Cs$_{5}$V$_{2}$Sb$_{2}$As$_{2}$ (C2/m, monoclinic)
functional: r2SCAN+rVV10
mass per unit volume: 4.85 g/cm^3
formation energy ΔE$_{cp}$ relative to the most competing phases: 58 meV per atom
cohesive energy of the solid: 2.89 eV atom⁻¹

Ag2MnTeO6 (R3)
functional: r2SCAN+U
mass per unit volume: 6.44 g/cm^3
formation energy ΔE$_{cp}$ relative to the most competing phases: -47 meV per atom

YRh$_{3}$In$_{2}$ (P$\bar{3}$m1, trigonal)
functional: r2SCAN meta-GGA
mass per unit volume: 9.95 g/cm^3
cohesive energy of the solid: 4.92 eV atom⁻¹
density of states at the Fermi level: 0.50 per eV per atom

Na$_{3}$LuO$_{3}$ (P6$_{3}$/mmc, hexagonal)
functional: r2SCAN meta-GGA
mass per unit volume: 4.73 g/cm^3
formation energy ΔE$_{cp}$ relative to the most competing phases: 159 meV per atom
cohesive energy of the solid: 4.47 eV atom⁻¹